{"formula": "Al1 Ge1 Li1 O6 Si1", "sg": "P2, no. 3", "xc": "evGW@r2SCAN", "computed energy gap [eV]": 8.60}
{"formula": "K2 Pb1 Se1 Te1(010) surface", "sg": "P2₁/m, no. 11", "case": "film thickness 9.0 Å", "xc": "TASK", "IP [eV]": 3.74}